DFT results

We ran LAK ΔSCF on r²SCAN geometries on an O atom (neighbours Ga at 1.85 Å (which has 5 O), In at 2.05 Å (5 O), In at 2.12 Å (5 O); 2.39 Å from the defect) at an O vacancy (charge +2; the missing O was bonded to 3 In and 1 Ga; nearest metals In at 2.2 Å, Ga at 2.2 Å, In at 2.3 Å, In at 2.5 Å and In at 3.3 Å) in indium gallium oxide (amorphous, 3 In per 1 Ga) (remark: not checked against measurements; a learned potential made the glass; the structure isn't a minimum in HSE06; without the cell's charged background, about 0.2 eV higher per unit of positive charge) and found that its O 1s core-level binding energy shift relative to the O average in the defect-free film is 0.48 eV.
We ran PBEsol ΔSCF on r²SCAN geometries on an O atom (bonded to 4 Hf at 2.12 to 2.21 Å; 2.6 Å from the defect's centre; 4.6 Å into the monoclinic HfO2(001) from the electrode's outer plane) at an O vacancy (2.0 Å into the monoclinic HfO2(001) from the electrode's outer plane) in a stack of monoclinic HfO2(001) between TaN(001) electrodes (remark: atoms' shifts narrowly missed their lab check; one small model of the interface; the stack has a lower, rebuilt form; atoms move off their sites) and found that its O 1s core-level shift (CLS) referenced to the same atom in the defect-free cell is -0.04 eV, its O 1s binding-energy shift excluding final-state screening, vs. the same atom with no defect is -0.05 eV and its final-state (screening) contribution to the O 1s binding energy shift relative to the same atom in the defect-free structure is 0.01 eV.